Calculations on CoSO4 in P3_121, trigonal with r²SCAN+U yield a bulk modulus of 29 GPa.
With r²SCAN+rVV10, we obtain for RhTeCl in C2/m, monoclinic a bulk modulus of 36 GPa.
Calculations on Sr3Ni2Zn2As4 in P-3m1, trigonal with r2SCAN yield a bulk modulus of 68 GPa.
Calculations on TiAsSe4 in C2/m with r²SCAN+rVV10 yield a bulk modulus of 34 GPa.
With r2SCAN, we obtain for Ni2PtZn4 in I4/mmm a bulk modulus of 149 GPa.
Calculations on HfPdZnIn in F-43m with r2SCAN yield a bulk modulus of 134 GPa.
Calculations on Sc2Pt2Ga in Immm, orthorhombic with r2SCAN yield a bulk modulus of 141 GPa.
With r²SCAN+U, we obtain for KMo5O13 in P21 a bulk modulus of 118 GPa.
With r2SCAN, we obtain for Zr2Zn in Cmcm, orthorhombic a bulk modulus of 100 GPa.
With r2SCAN, we obtain for Zr5TiPd4 in P4/mmm, tetragonal a bulk modulus of 130 GPa.
Calculations on Fe3Pt4Ag in P4/mmm with r2SCAN yield a bulk modulus of 199 GPa.
Calculations on Pd5Cu2Bi in I4/mmm, tetragonal with r2SCAN yield a bulk modulus of 155 GPa.
With r2SCAN, we obtain for Fe3RuAl4 in P4/mmm, tetragonal a bulk modulus of 151 GPa.
With r2SCAN, we obtain for Rh in R-3m, rhombohedral a bulk modulus of 282 GPa. When Rh (fcc, Fm-3m) is measured, the bulk modulus is 271 GPa.
Calculations on Mg8Ag2Sn in Imm2 with r2SCAN yield a bulk modulus of 49 GPa.
With r2SCAN, we obtain for Ca4In2N in I4_1/amd, tetragonal a bulk modulus of 48 GPa.